Calculated properties

With HSE06, we obtain for AgSbS (#62) a calculated band gap of 0.86 eV.